Task: estimate the LDA+SOC result for La substituting for Y in YB2C2 (P4/mbm) (1 in 8).
Answer: substitution energy E_sub 0.51 eV

Q: What does DFT (r2SCAN) give for I substituting for Se (site 2 of 3) in Pb4SnSe5 (R-3m) (1 in 20) (remark: doubtful: it includes the strain energy of another functional's geometry)?
A: The substitution energy E_sub is 0.71 eV.

Task: estimate the DFT (PBE) result for W substituting for Ti in TiTaAl6 (P4/mmm) (under +1% of biaxial strain in the (001) plane, 1 in 4).
Answer: substitution energy E_sub 0.84 eV

Q: What does DFT (LDA) give for titanium substituting for yttrium (TiY) in InScYN3 (Imm2) (1/5 substitution) (remark: doubtful: it includes the strain energy of another functional's geometry)?
A: The substitution energy E_sub is 0.85 eV.

Q: What does DFT (PBE) give for gallium substituting for tin (GaSn) (site 1 of 2) in Sn2Si3C2Ge3 (P1) (1/6 substitution)?
A: The substitution energy E_sub is -0.70 eV.

Q: What does PET-OMAD-S (machine-learned potential) give for Au substituting for Ag in W4Ag (I4/mmm) (1 in 5)?
A: The substitution energy E_sub is -0.87 eV.

Q: What does WC give for fluorine substituting for oxygen (FO) (5-fold site) in RuSrO3 (Imma) (1/18 substitution) (remark: doubtful: it includes the strain energy of another functional's geometry)?
A: The substitution energy E_sub is -0.64 eV.

Task: estimate the DFT (PBEsol) result for Zn substituting for Ag in Cs2YAgCl6 (Fm-3m) (1 in 4) (remark: doubtful).
Answer: substitution energy E_sub 0.66 eV

Q: What does PBE+D3(BJ) give for chlorine substituting for selenium (ClSe) (next to 2 Mo and 1 W) in MoW2NbSe8 (Pmm2) (1/16 substitution)?
A: The substitution energy E_sub is 0.29 eV.

Task: estimate the r2SCAN+rVV10 result for lead substituting for strontium (PbSr) in Ti2SrBaO6 (P4mm) (1/4 substitution).
Answer: substitution energy E_sub 4.68 eV

Q: What does DFT (r2SCAN) give for zirconium substituting for indium (ZrIn) in AlGaIn2O6 (P-6m2) (1/6 substitution)?
A: The substitution energy E_sub is -3.39 eV.

Q: What does DFT (PBEsol) give for B substituting for N in TaNbN2 (P-6) (1 in 18)?
A: The substitution energy E_sub is 2.85 eV.

Q: What does DFT (LDA) give for bismuth substituting for silicon (BiSi) in Cd2GeSiO6 (R3) (1/4 substitution) (remark: doubtful: it includes the strain energy of another functional's geometry)?
A: The substitution energy E_sub is 6.53 eV.

Q: What does SevenNet-l3i5 (machine-learned potential) give for tin substituting for antimony (SnSb) in AsSbSe3 (Pnma) (1/8 substitution) (remark: doubtful: it includes the strain energy of another functional's geometry)?
A: The substitution energy E_sub is -0.09 eV.

Task: estimate the PET-OMAD-S (machine-learned potential) result for silicon substituting for aluminum (SiAl) in S-phase Al2CuMg (1/16 substitution).
Answer: substitution energy E_sub 0.15 eV

Task: estimate the DFT (LDA) result for aluminum substituting for tin (AlSn) (site 2 of 2) in Sn2PbC3 (P3m1) (1/8 substitution) (remark: doubtful: it includes the strain energy of another functional's geometry).
Answer: substitution energy E_sub -0.64 eV

Q: What does PET-MAD-S 1.6+D3(BJ) (machine-learned potential) give for Ge substituting for In (next to 3 As and 1 P) in CuPt-ordered In2PAs (R3m) (1 in 14)?
A: The substitution energy E_sub is 0.70 eV.

Task: estimate the SevenNet-l3i5 (machine-learned potential) result for gallium substituting for tin (GaSn) in SnTiTe4 (P3m1) (1/4 substitution) (remark: doubtful: it includes the strain energy of another functional's geometry).
Answer: substitution energy E_sub -0.10 eV

Task: estimate the PET-OMat-S (machine-learned potential) result for manganese substituting for iron (MnFe) in PdFe (R-3m) (1/16 substitution).
Answer: substitution energy E_sub -0.17 eV

Q: What does SCAN give for Hg substituting for In in zinc-blende InP (F-43m) (1 in 16) (remark: doubtful: it includes the strain energy of another functional's geometry)?
A: The substitution energy E_sub is 1.66 eV.

Q: What does DFT (PBE) give for Cu substituting for Ni (16-fold site) in ZrNi5 (F-43m) (1 in 20) (remark: doubtful: it includes the strain energy of another functional's geometry)?
A: The substitution energy E_sub is -0.24 eV.

Task: estimate the DFT (PBE) result for tungsten substituting for molybdenum (WMo) in MoGeSi (I4mm) (1/9 substitution).
Answer: substitution energy E_sub 0.56 eV

Q: What does DFT (PBEsol) give for Sc substituting for Nb in NbSiC2 (P63mc) (1 in 8) (remark: doubtful: it includes the strain energy of another functional's geometry)?
A: The substitution energy E_sub is -0.60 eV.

Task: estimate the DFT (PBE) result for nitrogen substituting for oxygen (NO) (site 1 of 2) in TaRb3O8 (I-42m) (1/16 substitution) (remark: doubtful: it includes the strain energy of another functional's geometry).
Answer: substitution energy E_sub 2.57 eV

Q: What does PET-OMat-S+D3(BJ) (machine-learned potential) give for Cl substituting for Se (site 3 of 4) in W3MoSe8 (Pmm2) (1 in 16)?
A: The substitution energy E_sub is 0.29 eV.

Task: estimate the DFT (PBEsol) result for tin substituting for antimony (SnSb) (site 1 of 3) in a sheet of BiSb3Se2Te4 (1/6 substitution) (remark: doubtful).
Answer: substitution energy E_sub 0.03 eV

Task: estimate the optB88-vdW result for bismuth substituting for tellurium (BiTe) in ReMoS3Te (P3m1) (1/4 substitution) (remark: doubtful: it includes the strain energy of another functional's geometry).
Answer: substitution energy E_sub 0.03 eV

Q: What does DFT (LDA) give for manganese substituting for nickel (MnNi) in Al3NiPt (P3m1) (1/6 substitution) (remark: doubtful: it includes the strain energy of another functional's geometry)?
A: The substitution energy E_sub is 2.05 eV.

Q: What does PBE+D3(BJ) give for antimony substituting for platinum (SbPt) in PtZrSe4 (P-3m1) (1/4 substitution)?
A: The substitution energy E_sub is 0.68 eV.

Task: estimate the WC result for Al substituting for Ga (site 2 of 2) in YGa2N3 (P3m1) (1 in 8) (remark: doubtful: it includes the strain energy of another functional's geometry).
Answer: substitution energy E_sub -1.66 eV

Q: What does PET-OMat-S (machine-learned potential) give for ruthenium substituting for niobium (RuNb) in Nb2TaN3 (P-6m2) (1/8 substitution)?
A: The substitution energy E_sub is 3.54 eV.

Task: estimate the PBEsol+D3(BJ) result for Si substituting for Ga in Ga2Al3P5 (Cm) (1 in 6) (remark: doubtful: it includes the strain energy of another functional's geometry).
Answer: substitution energy E_sub 1.08 eV